DFT results

1. tetragonal SnRhCa in P4/nmm, no. 129: PBEsol+DMFT largest paramagnetic-state d-shell local moment at long times 0.079 μB, max. instantaneous d moment 1.122 μB, quasiparticle mass enhancement 1/Z 1.063
2. rhombohedral CsBrF2 in R-3m, no. 166, (0001) in-plane biaxial strain of +1.5%: DFT-r2SCAN ΔE vs. the undeformed cell 0.941 meV/atom, mean biaxial stress (tension positive) 0.412 GPa
3. cubic Zn3PbTe4 in P-43m, no. 215: HISS+SOC CBM effective mass 0.17 m_0
4. cubic GaLiCs2F6 in Fm-3m, no. 225: DFT-PBEsol lowest optical phonon frequency at Γ (imaginary shown as negative) -57.74 cm-1, mean clamped-ion dielectric constant 2.482, mean long-wavelength refractive index 1.575, birefringence Δn (ne − no) 0.000
5. Sn2Si3C4Ge in R3m, at 3 GPa: DFT-PBEsol theoretical energy gap 0.00 eV
6. tetragonal CuAg3Cl4 in I-42m, no. 121: AM05 theoretical minimum direct energy gap 0.513 eV
7. V2Ni in Fmmm: DFT-r2SCAN cell volume per atom 12.1 Å3/atom
8. trigonal Al6N5As in P31m, no. 157: DFT-PBEsol theoretical energy gap 2.75 eV